Computed values

* AgBa4NaC2O10 in I-42m, No. 121, external pressure of 12 GPa: r²SCAN calculated bandgap 2.48 eV
* KHS (potassium hydrosulfide) in P21/m, No. 11, +2.4% biaxial strain parallel to (001): HSE calculated bandgap 4.27 eV